Computed values

| formula | system | method | remark | initial-state Zn 1s core-level shift (CLS) from the mean Zn binding energy in the defect-free film [eV] | Zn 1s BE shift (initial state only, same atom, defective minus pristine) [eV] |
|---|---|---|---|---|---|
| amorphous InGaZnO4 | Zn atom (bonded to 5 O; 3.61 Å from the defect) at an O vacancy (charge 0; the missing O was bonded to 3 In and 1 Zn; nearest metals In at 1.5 Å, In at 2.0 Å, In at 2.4 Å, Zn at 2.5 Å and Zn at 3.1 Å) | r2SCAN | not checked against measurements; a learned potential made the glass; with the core hole its sign may differ | 0.24 | 0.07 |